{"formula": "Cl diffusion along the Σ5 (001) twist grain boundary in bcc Mo", "xc": "RPBE", "remark": "the same calculation in r2SCAN missed its lab check", "Q = E_f + E_m along [310] (E_f = 0 if no defect must form) [eV]": 1.30, "Q = E_f + E_m along [-130] (E_f = 0 if no defect must form) [eV]": 1.30, "change in diffusion activation energy from bulk to boundary (direction of lowest activation energy) [eV]": -1.70, "lowest grain-boundary diffusion activation energy relative to bulk, including the segregation energy [eV]": -3.49}
{"formula": "B migration in bulk Rh", "xc": "DFT (PBEsol)", "remark": "the same calculation in r2SCAN missed its lab check", "overall diffusion activation energy (migration plus any defect formation) [eV]": 2.31}
{"formula": "Bi diffusion along the coincidence interface of Cu(111) with bcc Ta(110)", "case": "14:10 coincidence cell, rotation angle 10.2°, Ta strained by 3.1% and -2.7%", "xc": "RPBE", "remark": "the same calculation in r2SCAN missed its lab check; an idealized interface", "Q = E_f + E_m along [-101] (E_f = 0 if no defect must form) [eV]": 1.31, "Q = E_f + E_m along [1-21] (E_f = 0 if no defect must form) [eV]": 1.31, "change in diffusion activation energy from bulk to boundary (direction of lowest activation energy) [eV]": 0.04, "lowest grain-boundary diffusion activation energy relative to bulk, including the segregation energy [eV]": -0.59}
{"formula": "migration of F along a Σ3 [1-10](111) symmetric tilt grain boundary in fcc-Al", "xc": "DFT (PBEsol)", "remark": "the same calculation in r2SCAN missed its lab check", "Q = E_f + E_m along [1-10] (E_f = 0 if no defect must form) [eV]": 0.59, "Q = E_f + E_m along [11-2] (E_f = 0 if no defect must form) [eV]": 0.59, "change in diffusion activation energy from bulk to boundary (direction of lowest activation energy) [eV]": -0.04, "lowest grain-boundary diffusion activation energy relative to bulk, including the segregation energy [eV]": -0.10}